Task: estimate the r2SCAN result for Na3TbCl6 (R-3).
Answer: ΔHf -2.3 eV atom⁻¹

Q: What does HSE06 give for Sr(OH)2·H2O (Pmc21)?
A: The calculated smallest direct band-gap energy Eg,dir is 6.31 eV.

Task: estimate the r2SCAN result for Hf2CBi (P63/mmc).
Answer: magnetization M 0.0 μB/atom

Task: estimate the DD-r2SCANH with spin-orbit coupling result for KIO3 (Pna21).
Answer: calculated Eg 5.1 eV
In experiments on KIO3 (P1), the optical gap is 4.02 eV (single crystal, 298 K, optical absorption edge).